Simulation summary

At the MACE-MPA-0 (machine-learned potential) level, Sc3TlN [Pm-3m] (remark: without LO-TO splitting) shows a highest zone-center phonon of 370 cm⁻¹.
At the DFT-PBE level, Y4AlN5 [R-3m] shows a density of 5.573 g/cm³, a mean distance to the nearest neighbour of 2.365 Å, a lattice constant a of 3.380 Å, a lattice constant c of 40.89 Å and a mean distance from the Y site to its 6 nearest neighbours of 2.417 Å.
According to DFT (LDA), NbMoS2Se2 [P-6m2] has a density of states within about 0.2 eV of the Fermi level of 0.480 states/eV per atom.
According to DFT-PBEsol, Bi3Sb [R3m] (+0.5% biaxial strain in the (0001) plane) has a strain normal to the (0001) plane of -0.553 %.